According to HSE06 ΔSCF on r2SCAN+rVV10 geometries, a surface In atom (bonded to 5 O, and to F of the adsorbate; 1.4 Å below the adsorbate-free surface's top heavy atom; one of 2 alike) beside reacted MoF6 (split into F5MoO (with O from the slab, on In) and F (on In)) on OH-terminated bixbyite In2O3(111) with a bridging OH density of 3.4 nm⁻² (areal coverage of 0.56 per square nanometer) (remark: its lab check passed, but had no case like this; other products may be lower) has a core-level In 3d5/2 binding-energy shift (relative to the substrate's own line) of 0.56 eV.